With DFT (r2SCAN), we obtain for Sr2Y2Sn2O (I4/mmm) a principal component of the electric field gradient at the strontium site of 1.81 ×10²¹ V/m², an EFG asymmetry parameter η at the Sr site of 0.00, an abs(CQ) for Sr of 13.4 MHz, a highest-frequency Sr NQR line of 2.23 MHz, a principal component of the electric field gradient at the yttrium site of -3.65 ×10²¹ V/m² and an EFG asymmetry parameter η at the Y site of 0.17.

Calculations on Mg2Ag2Ga3 (C2/m) with DFT (r2SCAN) yield a principal component of the electric field gradient at the magnesium site of -0.41 ×10²¹ V/m², an EFG asymmetry parameter η at the Mg site of 0.24, an abs(CQ) for Mg of 1.99 MHz, a highest-frequency Mg NQR line of 0.590 MHz, a principal component of the electric field gradient at the silver site of 4.53 ×10²¹ V/m² and an EFG asymmetry parameter η at the Ag site of 0.16.

With DFT (r2SCAN), we obtain for BaAgMgF7 (P21/c) a principal component of the electric field gradient at the magnesium site of -1.21 ×10²¹ V/m², an EFG asymmetry parameter η at the Mg site of 0.15, an abs(CQ) for Mg of 5.80 MHz and a highest-frequency Mg NQR line of 1.73 MHz.

With DFT (r2SCAN), we obtain for Sr2CaAg9 (R-3m) a principal component of the electric field gradient at the strontium site of -0.45 ×10²¹ V/m², an EFG asymmetry parameter η at the Sr site of 0.00, an abs(CQ) for Sr of 3.33 MHz, a highest-frequency Sr NQR line of 0.554 MHz, a principal component of the electric field gradient at the calcium site of 2.25 ×10²¹ V/m² and an EFG asymmetry parameter η at the Ca site of 0.00.